orthorhombic TaNb₅Ru₆ (Immm, #71), (010) slab, 10.3 Å thick layer by r²SCAN+SOC -> N(E) within ~0.2 eV of EF 0.647 states/eV per atom
tetragonal IrCoPtAl (P4mm, #99) by LDA -> N(E) within ~0.2 eV of EF 0.900 states/eV per atom, Fermi-surface average of vF 2.838 10⁵ m/s, spin polarisation near the Fermi level -55.65 %, largest local magnetic moment (spin contribution) 1.839 μB
rhombohedral BaPdAg₂In₄ (R3̄m, #166), (101̄0) slab, 6.7 Å thick layer by BLYP -> N(E) within ~0.2 eV of EF 0.436 states/eV per atom
HoAu2In (Fm-3m) by PBEsol+SOC -> N(E) within ~0.2 eV of EF 1.188 states/eV per atom, largest local magnetic moment (spin contribution) 3.441 μB, magnitude of the largest atomic orbital magnetic moment 3.645 μB
tetragonal MgScZr₂ (P4mm, #99) by LDA -> N(E) within ~0.2 eV of EF 1.207 states/eV per atom, Fermi-surface average of vF 1.937 10⁵ m/s
tetragonal TaCoCuAl (P4mm, #99), (110) slab, 8.0 Å thick layer by HSE06 -> N(E) within ~0.2 eV of EF 0.430 states/eV per atom
Mg2HfPt3 (P-3m1), (10-10) surface, 11.8 Å film by rev-vdW-DF2 -> N(E) within ~0.2 eV of EF 0.496 states/eV per atom
U2BiN2 (I4/mmm), (101) surface, 7.4 Å film by LDA -> N(E) within ~0.2 eV of EF 2.089 states/eV per atom, spin polarisation near the Fermi level 94.52 %, largest local magnetic moment (spin contribution) 1.277 μB
Ba4PdCuZn2 (P-6m2), (11-20) surface, 4.5 Å film by PBEsol (remark: doubtful) -> N(E) within ~0.2 eV of EF 0.848 states/eV per atom
LaPdSb₂, (100) slab, around 9 angstroms thick, outermost antimony swapped out for arsenic by optPBE-vdW -> N(E) within ~0.2 eV of EF 0.582 states/eV per atom
rhombohedral Sc₄Pt₂AuAg (R3̄m, #166), (112̄0) slab, 4.7 Å thick layer by r2SCAN -> N(E) within ~0.2 eV of EF 0.890 states/eV per atom
Nb2W2Mo (Fmm2), (110) surface, 6.5 Å film by HSE06 -> N(E) within ~0.2 eV of EF 0.742 states/eV per atom
orthorhombic LaCo₂Ga₅ (Immm, #71), (010) slab, 17.1 Å thick layer by r2SCAN -> N(E) within ~0.2 eV of EF 0.491 states/eV per atom
tetragonal Ti₄IrCu (P4/mmm, #123) by MGGAC -> N(E) within ~0.2 eV of EF 0.483 states/eV per atom
hexagonal Ti₃Ir₂Ge₃ (P6̄2m, #189), (101̄0) slab, 6.1 Å thick layer by PBEsol -> N(E) within ~0.2 eV of EF 0.808 states/eV per atom
rhombohedral CoPtNi₃ (R3m, #160), (112̄0) slab, 5.1 Å thick layer by HSE06 -> N(E) within ~0.2 eV of EF 0.227 states/eV per atom, spin polarisation near the Fermi level 13.94 %, largest local magnetic moment (spin contribution) 2.274 μB